When Ca2In4S5O3 (Cm, No. 8) is calculated with SevenNet-0+D3(BJ) (machine-learned potential), the bulk modulus K is 74 GPa.